Calculated properties

SOGGA run on Ba2IrCuGa4 in Amm2, on the lattice of Ba2IrCuAl4 finished: computed E_gap = 0.00 eV
rev-vdW-DF2 run on Ta2Sn3Te10 in P-3m1, +1% biaxial strain in the (0001) plane finished: computed E_gap = 0.00 eV
hybrid DFT (HSE06) run on Y2Cr2C3 in C2/m, -1% biaxial strain in the (001) plane finished: computed E_gap = 0.00 eV
SG4 run on Ca2Zn4AlGa3 in C222, on the lattice of Ca2Zn4AlSn3 finished: computed E_gap = 0.00 eV